| Formula | Theory | Remark | Thermochemical threshold at 0 K [eV] |
|---|---|---|---|
| the gas-phase dissociative ionization e⁻ + RuEt(CO) → RuEt⁺ (rearranged) + CO + 2 e⁻ | ωB97M-V//ωB97X-D3(BJ) | not checked against measurements; unsure, as CCSD(T) disagrees | 8.71 |
| gas-phase reaction e + LiF → F⁺ + Li + 2e | ωB97M-V//ωB97X-D3(BJ) | not checked against measurements | 23.31 |
| NH2⁻ + TiCl(NH2) fragmentation channel in DEA to gaseous TiCl(NH2)2 | r2SCAN-D4//ωB97X-D3(BJ) | not checked against measurements | 3.47 |
| the gas-phase dissociative electron attachment e⁻ + SiF(OEt) → SiF + OEt⁻ | CCSD(T)//ωB97X-D3(BJ) | not checked against measurements | 3.36 |